Computed values

Bi2FeHf3Zr3 (P-62m); r2SCAN; bulk modulus B0: 111 GPa
CuSScSe (C2/m); r2SCAN; bulk modulus B0: 68 GPa
Al4FeMg (Pmma); r2SCAN; bulk modulus B0: 82 GPa
CoGa3Y (Pm-3m); r2SCAN; bulk modulus B0: 97 GPa
Al3AuNi2Zr3 (P-62m); r2SCAN; bulk modulus B0: 144 GPa
Nb4Ta2Ti5 (C2/m); r2SCAN; bulk modulus B0: 132 GPa
Ga2InNi (Cmcm); r2SCAN; bulk modulus B0: 98 GPa
CSiZr3 (Cmcm); r2SCAN; bulk modulus B0: 156 GPa
KBa2P5O15 (Pc); r2SCAN; bulk modulus B0: 42 GPa
Cu3O4Sr (Pm-3n); r2SCAN; bulk modulus B0: 155 GPa
AgIn4Pt2 (R-3m); r2SCAN; bulk modulus B0: 83 GPa
rhombohedral strontium uranate; r2SCAN; bulk modulus B0: 147 GPa